Calculated properties

Mg2STe (R3m), neutral S vacancy, 64-atom cell, from the pure elements by PBEsol => E_f 4.2 eV
Hf3ZrC2N2(010) slab (#12), 8.1 Å thick layer by TM (remark: doubtful: it includes the strain energy of another functional's geometry) => surface formation energy 3.5 J m⁻²
AlB2-type CrB2 (P6/mmm), (10-11) surface, 5.8 Å film by r2SCAN => total magnetic moment per atom 0.3 μB/atom
Hf4Pd(110) slab (#139), 9.0 Å thick layer by BLYP => vacuum work function 2.9 eV
Nb2CuAl3(10-10) slab (#194), 4.4 Å thick layer by r2SCAN => mean nearest-neighbour distance 2.557 Å, film thickness (nucleus to nucleus) 3.144 Å, smallest interatomic separation 2.508 Å
InGa2Al3Sb6 (#8), Si at the Ga position (site 2 of 2), 1 in every 6 substituted by r2SCAN+rVV10 => calculated maximum gap around the Fermi energy 0.613 eV, calculated HOMO-LUMO energy gap ΔEHL 0.000 eV
SrPdZnSn2 (#129) by OFR2 (remark: doubtful: it includes the strain energy of another functional's geometry) => heat of formation -0.6 eV atom⁻¹
MnPtGe(11-20) slab (#187), 4.2 Å thick layer by PBEsol+SOC => total magnetic moment per atom 1.3 μB/atom
Co2Ga2Ge (P-3m1), Sn substituting for Ga, 1 in 12 by HISS => density of states N(E) averaged over approximately EF ± 0.4 eV 0.378 states/eV per atom
Ir2CoPt (#160) by MACE-MPA-0 (machine-learned potential) => incompressibility 305 GPa
ZrB2, (10-11) film, about 13 Å thick, with Hf for the outermost Zr by PBEsol => mean nearest-neighbour distance 2.022 Å, z_max − z_min of the atomic positions 11.23 Å, minimum distance d_min from a substitution site to any atom in the rest of the slab 2.435 Å
Mo2CSi (P-6m2), (11-20) surface, 8.9 Å film by LDA => vacuum work function 4.5 eV
ZrPtPd2 (Cmcm) by r2SCAN => cell volume per atom 16 A^3/atom
TiBr2Cl (#40) by LDA => cell volume per atom 24 A^3/atom
NaAlSe2(110) slab (#122), 7.0 Å thick layer by HSE06 => calculated bandgap energy 3.5 eV
TaPd23Sn8 (P4/mmm) by HSE06 => calculated HOMO-LUMO energy gap ΔEHL 0.000 eV